Simulation summary

Hf3GeO8 (I-42m) by r2SCAN+rVV10 → self-trapped hole level depth 1.55 eV, STH binding energy 0.51 eV
AuSm3O6 (P-1) by r2SCAN meta-GGA → self-trapped hole level depth 1.07 eV, STH binding energy 0.43 eV
Mg4Nb2O9 (P-3c1) by r2SCAN meta-GGA → self-trapped hole level depth 2.15 eV, STH binding energy 0.814 eV
SiTeS (P21/c) by r2SCAN+rVV10 → self-trapped hole level depth 0.72 eV, STH binding energy 0.20 eV